First-principles data

Compound	Space group	Case	Method	Remark	Isotropic ²⁹Si hyperfine coupling a [MHz]	Axial ²⁹Si hyperfine coupling b (A∥ = a + 2b) [MHz]
diamond cubic silicon	Fd-3m	iron-hydrogen pair (Fe_i–H_i), charge +2, spin 3/2, about Cs symmetry, nucleus: Si with 4 Si at 2.34 to 2.36 Å, 4.79 Å from the atom with the most spin, mean of 2 alike	r²SCAN on HSE06 geometries	the isotropic part lacks core polarization	-2.12	-1.18